Calculated properties

Within TASK, V_Ga near the interface of Si3N4 on the polar faces of Al0.25Ga0.75N (interface 2: N-polar Al0.25Ga0.75N(000-1) against Si3N4, site 3.9 Å into Al0.25Ga0.75N with 4 N neighbours) (remark: one site in one model; the defect moves or rebonds away from this site; not converged with the cell's size; the same calculation in HSE06 missed its lab check) is found to have a thermodynamic charge-state transition energy (-2/-3) from the valence band top of Al0.25Ga0.75N of 2.17 eV.
Within RPBE//r²SCAN+rVV10, the etch step Br2(g) → Br (on a further Ge) + Br (on the site's own Ge), with the surface's Ge-Ge and Ge-Ge (the named bond) parted (the first reaction of Br2 near the Ge-Ge back bond of (*Ge)2GeF2; once the site has reacted with 1 F2) on Ge(111), with one F on each top Ge atom (1.25 nm² cell) (remark: r2SCAN+rVV10 missed its lab check on barriers; an adsorbed atom starts beneath the surface; another bond may react more easily) is found to have an energy barrier from the adsorbed state of 1.12 eV, an E_TS − E_separated reactants of 1.38 eV, a reverse activation energy of 1.71 eV and an overall barrier (largest rise from any state to a later one) of 1.38 eV.